Simulation summary

## hexagonal TiWS₂Te₂ [P6̄m2, no. 187]
r²SCAN+rVV10 results
lowest zone-centre optic mode frequency (negative when imaginary): 30.73 cm^-1

## CdZn3S3Te [Cm], +1.5% uniaxial strain along [100]
WC results
mean atomic volume: 23 Å³/atom

## trigonal Ca₂FeO₃ [P3̄m1, no. 164]
TASK results
largest local spin magnetic moment μ_spin: 3.679 μ_B

## tetragonal MgZn₄Se₅ [I4̄, no. 82]
DFT (PBEsol) results
remark: without LO-TO splitting
highest Γ-point phonon frequency: 285 cm^-1

## orthorhombic Sr₃CaS₃O [Amm2, no. 38]
DFT (PBEsol) results
average electronic part of the relative permittivity: 4.678
direction-averaged n(0): 2.163

## AuCdAlTe3 [Cm]
WC results
mean atomic volume: 31 Å³/atom

## tetragonal Pt₅GaP [P4/mmm, no. 123]
hybrid DFT (HSE06) results
calculated energy gap: 0.0 eV

## rhombohedral BaBi₂B₂O₇ [R32, no. 155]
hybrid DFT (HSE06) results
calculated energy gap: 3.7 eV

## tetragonal KGaGeS₄ [I4̄, no. 82]
PBEsol+SOC results
harmonic mean of the directional hole effective masses: 1.958 m0

## monoclinic Ag₃Tl₂BiO₆ [C2/m, no. 12], +1.6% biaxial strain parallel to (100)
TASK results
calculated minimum direct energy gap: 2.098 eV

## Rb2PtC2 [P-3m1]
rSCAN results
calculated energy gap: 1.3 eV

## trigonal NaKZnS₂ [P3m1, no. 156]
RPA@r²SCAN results
ΔHf: -0.9 eV per atom

## tetragonal CaNbNO₂ [P4mm, no. 99]
PET-OMAD-S (machine-learned potential) results
remark: without LO-TO splitting
highest Γ-point phonon frequency: 836 cm^-1

## trigonal WRe₃S₆Te₂ [P3m1, no. 156]
rVV10 results
C13: 10.85 GPa
C33: 51.44 GPa
C44: 11.22 GPa
largest local spin magnetic moment μ_spin: 0.310 μ_B
ν (Hill average): 0.303

## tetragonal AgLaCuGa₂ [I4̄m2, no. 119], lattice fixed to that of MgLaCuGa₂
DFT (r2SCAN) results
calculated energy gap: 0.0 eV

## orthorhombic AlGa₃N₄ [Amm2, no. 38]
MACE-MPA-0 (machine-learned potential) results
highest Γ-point phonon frequency of the simulation cell: 727.2 cm^-1
excess enthalpy over a mechanical mixture of P42/mnm GaN and P42/mnm AlN: -0.349 meV/atom